Simulation summary

At the DFT-PBEsol level, Ga2NAs (C2/m) shows a mean distance from the N site to its 4 nearest neighbours of 2.012 Å.
According to DFT-PBEsol, Sc$_2$PbSnO$_6$ (scandium lead tin oxide) (R3, rhombohedral) ([1$\bar{1}$00], [11$\bar{2}$0] shear strain component = +2.25%) (remark: doubtful) has a hole mass (harmonic mean over directions) of 2.213 m_e.
According to DFT-PBEsol, ScAlN2 (R-3m) has a lattice constant a of 3.024 Å, a lattice constant c of 29.57 Å, a density of 4.252 g/cm³ and a mean distance to the nearest neighbour of 2.121 Å.
According to rSCAN, a sheet of aluminum nitride has an ionization energy of 5.62 eV.
According to PET-OMAD-S (machine-learned potential), YScAlN$_3$ (yttrium scandium aluminum nitride) (C2/m, monoclinic) has a volume of 11.4 Å³/atom.
At the PET-MAD-S 1.6 (machine-learned potential) level, GeSi$_5$C$_5$Sn (Pm, monoclinic) shows a shear modulus (Hill average) of 121.7 GPa and a Young's modulus (Hill average) of 295.0 GPa.
According to DFT-PBE, Pt$_2$CdSe$_3$ (platinum cadmium selenide) (P$\bar{3}$m1, trigonal) (remark: doubtful: it includes the strain energy of another functional's geometry) has a formation energy of -0.28 eV/atom.
At the LAK level, WC-type niobium nitride shows a density of states within about 0.2 eV of the Fermi level of 0.059 states/eV per atom.
According to DFT (r2SCAN), ordered Mo$_{0.75}$W$_{0.25}$S$_2$ (Imm2, orthorhombic) has a calculated band gap of 0.91 eV.
According to DFT (r2SCAN), the Au-Cu-Sn-Bi compound AuCu$_5$Sn$_4$Bi$_2$ (Cm, monoclinic) has a formation energy of 0.03 eV/atom.
According to SevenNet-l3i5 (machine-learned potential), BaSrTi2S6 (P-6m2) has a formation energy of -1.62 eV/atom.
At the PBE+D3(BJ) level, Ga$_2$S$_2$Se (P$\bar{3}$m1, trigonal) (pressure: 4 GPa) shows a lattice constant a of 3.611 Å, a lattice constant c of 9.238 Å, a density of 4.498 g/cm³ and a change in volume of -7.969 %.